- gas-phase fragmentation reaction [AuCl(NH3)]⁺ → [NH3]⁺ + AuCl: ωB97M-V//ωB97X-D3(BJ) (remark: not checked against measurements) dissociation energy at 0 K 2.93 eV
- gas-phase dissociation Ti(SiMe3)Cl3⁻ → Ti(SiMe3)Cl2⁻ + Cl: ωB97M-V//ωB97X-D3(BJ) (remark: not checked against measurements) dissociation energy at 0 K 4.77 eV
- gas-phase dissociation NbEtF4⁻ → NbF4 + C2H5⁻: ωB97M-V//ωB97X-D3(BJ) (remark: not checked against measurements) dissociation energy at 0 K 4.12 eV
- Cl loss from SiCl(NH3)⁺ to give Si(NH3)⁺ in the gas phase: ωB97M-V//ωB97X-D3(BJ) (remark: not checked against measurements) dissociation energy at 0 K 4.66 eV
- gas-phase dissociation BF3(SMe2)⁺ (in loosely held pieces) → BF3⁺ + Me2S: ωB97M-V//ωB97X-D3(BJ) (remark: not checked against measurements; unsure, as CCSD(T) disagrees) dissociation energy at 0 K 6.81 eV
- gas-phase dissociation SnMe3(SMe)⁻ → SnMe3 + SMe⁻: ωB97M-V//ωB97X-D3(BJ) (remark: not checked against measurements; the ion is at best metastable) dissociation energy at 0 K 1.15 eV
- gas-phase dissociation Nb(NtBu)Cl⁻ → Nb(NtBu) + Cl⁻: ωB97M-V//ωB97X-D3(BJ) (remark: not checked against measurements; a ground state's spin is unsure) dissociation energy at 0 K 2.62 eV
- gas-phase dissociation SnMe3(NCO)⁺ → SnMe3 + NCO⁺: ωB97M-V//ωB97X-D3(BJ) (remark: not checked against measurements) dissociation energy at 0 K 6.66 eV
- gas-phase dissociation BMe2Cl⁻ → BMe2⁻ + Cl: ωB97M-V//ωB97X-D3(BJ) (remark: not checked against measurements; the ion is at best metastable) dissociation energy at 0 K 4.89 eV
- the gas-phase dissociation PH2(NEtMe)⁺ → PH2 + NEtMe⁺ (rearranged): ωB97M-V//ωB97X-D3(BJ) (remark: not checked against measurements) dissociation energy at 0 K 0.24 eV
- gas-phase dissociation SnCl2(NCMe)⁻ (in loosely held pieces) → SnCl(NCMe)⁻ (as loosely held pieces) + Cl, NCMe: acetonitrile: ωB97M-V//ωB97X-D3(BJ) (remark: not checked against measurements) dissociation energy at 0 K 4.25 eV
- gas-phase dissociation NiCpF⁺ → NiCp + F⁺: ωB97M-V//ωB97X-D3(BJ) (remark: not checked against measurements; spin-contaminated) dissociation energy at 0 K 13.80 eV